DFT results

formula; symmetry; case; theory; density of states N(E) averaged over approximately E_F ± 0.4 eV [states/eV per atom]
Au2Pd5Sb; C2/m; -; LDA; 0.457
Zr2PtSi2; P4/mbm; Au substituting for Pt, 1 in 6; LDA; 0.443